First-principles data

r²SCAN gives MgGa2SiAs4 (No. 121) a unit-cell parameter a of 5.769 angstrom, a c of 11.11 angstrom, a theoretical density of 4.414 g cm⁻³ and an average nearest-neighbor distance of 2.415 angstrom.